DFT results

interstitial H in amorphous In-Al oxide (In:Al = 2:1) | HISS (remark: a learned potential made the glass; leaves out levels buried in the valence band) | standard deviation over sites of the occupied Kohn-Sham level of H, charge -1: 0.23 eV
ceria (CeO$_{2}$) in Fm$\bar{3}$m, $\mathrm{Ni_{Ce}}$ | DD-RSH-CAM (remark: this charge state isn't settled) | r$_{min}$(Ni–O), charge state q = 0: 2.03 Å | Ni displacement from the ideal lattice site, charge state 0: 0.66 Å | r$_{min}$(Ni–O), charge state q = -2: 2.00 Å | Ni displacement from the ideal lattice site, charge state -2: 0.80 Å
hydroxylated wurtzite ZnO(0001) (5.6 nm⁻² bridging OH), etch step *Zn + *OH + HI(g) → *Zn-I + H2O(g) (HI turning OH into H2O), simulation cell of 1.08 nm² | r²SCAN+rVV10 (remark: not checked against measurements; the polar slab has an unscreened field) | E(separated products) − E(separated reactants): -1.39 eV | net energy change from separated reactants to separated products at the best site located: -1.59 eV | ΔE (separated reactants → adsorbed products): -2.55 eV
Ti substituting for Al at the coincidence interface of NiAl(110) with Ta-terminated WC-type TaN(0001), one solute atom per 1.51 nm², matched at 13:20 surface cells, rotated by 16.1°, TaN strained by 1.5% and -0.6% | RPBE (remark: the same calculation in r2SCAN missed its lab check; an idealized interface, with no sites tried inside the TaN; the conductor would break within itself first) | Rice-Wang embrittlement energy per solute atom, signed negative for embrittlers and positive for cohesion enhancers, solute ending up on the NiAl fracture surface: -0.04 eV
4H-SiC, defect pair of substitutional vanadium on the silicon site and substitutional arsenic on the silicon site, Si_h–Si_k site pair, M(q = +1) = 1 μ_B, M(q = 0) = 2 μ_B | HISS (remark: this method missed its lab check) | ε(+1/0) − E$_{v}$: 1.54 eV | E$_{c}$ − ε(+1/0): 2.14 eV
elementary step Rh(1,3-cyclohexadiene)* + O* → Rh(cyclo[CH$_{2}$CHCHCHCHCH])* + OH* over Rh(100), chd: 1,3-cyclohexadiene | harmonic transition-state theory on optB88-vdW//rev-vdW-DF2 (remark: the same calculation in rev-vdW-DF2 missed its lab check on barriers; a bond is so stretched that an adsorbate may be little more than its pieces; a lower path, on which other bonds change too, may exist) | log10(k$_{rev}$/s⁻¹) at 300 °C, per site at unit coverages: 0.2
a-InGaO (In:Ga = 1:5), O atom (bonded to 2 Ga; 3.20 Å from the defect) at an O vacancy holding two H (charge 0; as two H on metals; the missing O was bonded to 3 Ga; nearest metals Ga at 1.9 Å, Ga at 1.9 Å, Ga at 2.1 Å, Ga at 3.1 Å and Ga at 3.6 Å) | HSE06 on r²SCAN geometries (remark: such values missed their lab check; a learned potential made the glass) | NQCC C_Q for ¹⁷O: 5.86 MHz
WO$_{3}$ in P2$_{1}$/c, $\mathrm{Ru_{i}}$, growth conditions chosen to minimise the dopant's formation energy, Ru chemical potential 0 eV referenced to the element | r²SCAN with HSE06 band edges (remark: a lower state may be missing; an unsure finite-size correction; not checked against measurements) | E$_{form}$ at the VBM (q = +6): -10.81 eV | E$_{form}$ at the VBM (q = +5): -9.85 eV | formation energy (E$_{F}$ = E$_{g}$/2): -2.09 eV
CHOH adsorbed on Mo(321) precovered with 1.2 PhEt per nm², 1.67 nm² cell, PhEt: ethylbenzene | RPBE//rev-vdW-DF2 (remark: the same calculation in rev-vdW-DF2 missed its lab check on clean surfaces) | formation energy referenced to gas-phase CH$_{4}$, H$_{2}$O and H$_{2}$: 1.56 eV
Ti interstitial in a-HfSiO$_{4}$, defect charge +4, E$_{F}$ at mid-gap, mean over cells (lowest-energy site in each) | PBEsol on r²SCAN geometries (remark: not checked against measurements; a learned potential made the glass) | solution energy relative to bulk Ti: -1.15 eV | solution energy relative to a free Ti atom: -6.97 eV
a-In–Ga–Zn–O with cation ratio In:Ga:Zn = 3:2:1, O atom (of a hydroxyl; neighbours Ga at 1.82 Å (which has 4 O), In at 2.20 Å (4 O); H at 0.979 Å; 0.98 Å from the defect) at interstitial H (charge -1; as a hydroxyl; nearest metals Ga at 2.4 Å, In at 2.8 Å, In at 3.0 Å, In at 3.2 Å and Ga at 3.2 Å) | DFT (r2SCAN) (remark: such values missed their lab check; a learned potential made the glass; it may ionize in a larger cell; metals trap two of the electrons, and in HSE06 such forms are almost never as stable as charge +1; includes a lasting rearrangement of the glass; the sign means little, as η is near 1) | NQCC C_Q for ¹⁷O: 6.94 MHz | η$_{Q}$: 0.95
a single Ti adatom on bare RuAl(110) | transition-state theory on RPBE with rev-vdW-DF2's prefactor (remark: the same calculation in r2SCAN+rVV10 missed its lab check on barriers) | adatom hop rate per path along the second-easiest diffusion direction at 25 °C: 1.4e-07 s⁻¹ | adatom hop rate per path along the second-easiest diffusion direction at 100 °C: 0.0012 s⁻¹ | adatom hop rate per path along the second-easiest diffusion direction at 250 °C: 38 s⁻¹ | adatom hop rate per path along the second-easiest diffusion direction at 400 °C: 12000 s⁻¹